Computed values

Q: What does PBE0-D3(BJ)//ωB97X-D3(BJ) give for gaseous CuF2⁺ (triplet, cation of: copper difluoride) (remark: the singlet is spin-contaminated, so the true gap is probably about twice this; a ground state's spin is unsure)?
A: The electronic energy of the singlet relative to the triplet is 0.30 eV.

Task: estimate the LAK + Landauer transport result for the asymmetric 26.5° grain boundary (7 -12 4)/(-13 -6 2) (Σ19) in L12 Al3Sc (remark: the same calculation in r2SCAN missed its lab check on pure metals' clean boundaries; a lower structure may exist; may depend on the cell's size).
Answer: specific resistance 1.81 fΩ m², mean electron reflection probability (incident from the (7 -12 4) grain) 50.5 %, mean electron reflection probability (incident from the (-13 -6 2) grain) 51.2 % and Landauer conductance per area 0.2804 ×10¹⁵ S/m²

Q: What does r2SCAN+rVV10 give for the etch step (*O)3SiF + HF(g) + HF(g) → (*O)2SiF2 + *OH + HF(g) (HF breaking the Si-O back bond, with a second HF as the proton's relay) on α-cristobalite SiO2(101) with 4.9 F per nm² (1.63 nm² cell)?
A: The zero-point correction to the activation barrier (from the adsorbed state) is -0.07 eV, the zero-point correction to the transition-state energy (relative to the separated reactants) is 0.07 eV, the zero-point correction to the co-adsorption energy of both molecules before reaction is 0.15 eV and the zero-point correction to the reaction energy (from the separated reactants to the separated products) is 0.10 eV.

Task: estimate the RPBE result for pseudomorphic Ni on TiN(111), with a full layer of O in the places of the next N (remark: the same calculation in r2SCAN+rVV10 missed its lab check on wetting; an idealized termination).
Answer: energy per atom to add monolayer 1 from the unstrained bulk metal (negative if it wets) 1.65 eV, energy per atom to add monolayer 2 from the unstrained bulk metal 0.22 eV, energy per atom to add monolayer 3 from the unstrained bulk metal 0.46 eV, change in surface energy from the first monolayer, against the bulk metal 3.41 J/m² and binding energy per atom of the first monolayer against free atoms (positive if bound) 2.49 eV